formula  symmetry  theory  remark  result
Ti2Bi2O7  P212121, orthorhombic  DFT-r2SCAN  -  high-frequency dielectric constant ε∞ (r2SCAN) 6.58
Ta3FeBi2O12  Pc, monoclinic  r²SCAN+U  without LO-TO splitting  ω_max(Γ) 895 cm⁻¹